Q: What does DFT-r2SCAN give for B2 nickel monoaluminide (Pm-3m)?
A: The density of states within about 0.4 eV of the Fermi energy is 0.427 states/eV per atom.

Task: estimate the SCAN result for a neutral Al interstitial in Ga3Al3N5P (P3m1) (36-atom cell).
Answer: density of states within about 0.4 eV of the Fermi energy 0.084 states/eV per atom

Q: What does DFT-PBE give for orthorhombic Au1 Ru7 (Pmm2) (large pair separation)?
A: The density of states within about 0.4 eV of the Fermi energy is 1.030 states/eV per atom.

Q: What does DFT (LDA) give for spinel CuTiCrS<sub>4</sub> (Imma)?
A: The density of states within about 0.4 eV of the Fermi energy is 0.367 states/eV per atom, the spin polarization P close to the Fermi level is 21.81 % and the largest local magnetic moment (spin contribution) is 2.419 μB.